Formula	Symmetry	System	Functional	Result
SiC (carborundum)	P6<sub>3</sub>mc	B_Si at the C-core 90° Shockley partial in the basal plane, 4H polytype, Burgers vector 1/3⟨1-100⟩, line along ⟨11-20⟩, glide plane (0001), core structure: glide set, with the single-period reconstruction, one defect per 12.3 Å of line	DFT (r2SCAN)	distance between B and its closest neighboring atom at the core, charge -1 1.67 Å; Löwdin Q(B), core site, charge state -1 0.09 e; distance from the dislocation core center to the most stable site, q = -1 2.3 Å; Voronoi excess volume, before segregation, of its most favourable core site at charge -1 -5.9 %
GaSb (gallium(III) antimonide)	F-43m	B substituting for Ga at the Ga core of a 30° Shockley partial, Burgers vector 1/6⟨112⟩, line along ⟨110⟩, glide plane (111), core structure: glide set, with its core atoms paired along the line, one defect per 17.3 Å of line	DFT (r2SCAN)	d<sub>NN</sub>(B), bulk, q = 0 2.37 Å; q_Löwdin(B), bulk, defect charge 0 -0.61 e; bulk defect relaxation volume (q = 0) -25.3 Å^3